First-principles data

Task: estimate the r²SCAN result for ordered Hf0.5Zr0.25Ti0.25O2 in Cm (-2% biaxial strain in the (010) plane).
Answer: computed smallest direct gap 3.625 eV